N occupying the oxygen site in amorphous 2:2:1 In-Ga-Zn oxide, at an O site with original In–O bond lengths of 2.04, 2.06 and 2.07 Å / DD-PBE0 (remark: a learned potential made the glass; not checked against measurements, and a related check on crystals missed; a single hole may be bound too weakly; one site in one model) / charge-state transition level (0/1+) under the CBM 1.45 eV / charge-state transition level (1-/0) under the CBM 1.50 eV / charge-state transition level (0/1+) referenced to the VBM 1.91 eV / charge-state transition level (1-/0) referenced to the VBM 1.86 eV
N occupying the oxygen site in amorphous 2:1:3 In-Ga-Zn oxide, O site originally coordinated by Ga (1.89 Å) and two In (2.09 and 2.19 Å) / HISS (remark: a learned potential made the glass; not checked against measurements, and a related check on crystals missed; one site in one model; may include the glass's own relaxation) / charge-state transition level (1-/1+) under the CBM 0.63 eV / charge-state transition level (1-/1+) referenced to the VBM 2.37 eV
interstitial O in amorphous In-Ga oxide (In:Ga = 3:1), at a site where it rests at charge 0 as a peroxide ion, with O bonded to Ga at 1.96 Å, In at 2.20 Å, and O bonded to Ga at 1.88 Å, In at 2.56 Å / HSE06 (relaxed in HSE06) (remark: a learned potential made the glass; not checked against measurements, and a related check on crystals missed; one site in one model) / charge-state transition level (1-/0) under the CBM 0.30 eV / charge-state transition level (2-/1-) under the CBM 1.11 eV / charge-state transition level (2-/0) referenced to the VBM 1.63 eV / charge-state transition level (1-/0) referenced to the VBM 2.04 eV / charge-state transition level (2-/1-) referenced to the VBM 1.23 eV
N on O's site in amorphous In-Ga-Zn oxide (In:Ga:Zn = 4:1:1), at an O site originally bonded to In at 2.12 Å, In at 2.15 Å, In at 2.17 Å, In at 2.20 Å / HSE06 (remark: a learned potential made the glass; not checked against measurements, and a related check on crystals missed; a single hole may be bound too weakly; one site in one model) / charge-state transition level (0/1+) under the CBM 0.30 eV / charge-state transition level (1-/0) under the CBM 0.96 eV / charge-state transition level (0/1+) referenced to the VBM 1.81 eV / charge-state transition level (1-/0) referenced to the VBM 1.15 eV
one F atom replacing one O atom in a-InGaZnO$_{4}$ cooled at a rate of 270 K ps⁻¹, O site originally coordinated by Ga (1.82 Å) and two In (2.14 and 2.32 Å) / r2SCAN (remark: a learned potential made the glass; not checked against measurements; one site in one model; in a larger cell the conduction band may take its electrons) / charge-state transition level (1-/1+) under the CBM -0.99 eV
intact O$_{2}$ molecule in the interstitial space of amorphous In–Ga–Zn oxide (In/Ga/Zn = 2/1/1), adjacent to a void, where the charge 0 state is a triplet O$_{2}$ molecule with one O bound to Zn (2.49 Å) and one bound to no metal / HSE06 (remark: a learned potential made the glass; not checked against measurements, and a related check on crystals missed; one site in one model) / charge-state transition level (2-/0) under the CBM 0.41 eV / charge-state transition level (1-/0) under the CBM 0.61 eV / charge-state transition level (2-/1-) under the CBM 0.22 eV
N occupying the oxygen site in amorphous 5:1:6 In-Ga-Zn oxide, O site originally coordinated by Ga (1.84 Å) and two In (2.06 and 2.16 Å) / DD-PBE0 (remark: a learned potential made the glass; not checked against measurements, and a related check on crystals missed; one site in one model) / charge-state transition level (1-/1+) under the CBM 1.23 eV / charge-state transition level (1-/1+) referenced to the VBM 1.74 eV
N on O's site in amorphous In-Ga-Zn oxide (In:Ga:Zn = 1:4:1), at an O site originally bonded to Ga at 1.80 Å, Ga at 1.81 Å, Ga at 2.03 Å / HISS (remark: a learned potential made the glass; not checked against measurements, and a related check on crystals missed; one site in one model; includes a lasting rearrangement of the glass) / charge-state transition level (1-/1+) under the CBM 0.93 eV / charge-state transition level (1-/1+) referenced to the VBM 2.82 eV